| Compound | Space group | System | Method | Result |
|---|---|---|---|---|
| AlAgO2 | - | slab model of the (100) surface, about 11 Å thick, with Au for the outermost Ag | PBEsol | ionization potential 6.1 eV |
| AgC4N3 | Ima2 | Pb atom occupying an Ag lattice site, 1 in 4 | HSE06+D3(BJ) | computed widest gap near the Fermi level 2.773 eV; computed gap between filled and empty levels 1.206 eV; net spin moment of the cell 1 μB; largest spin moment on one atom 0.295 μB |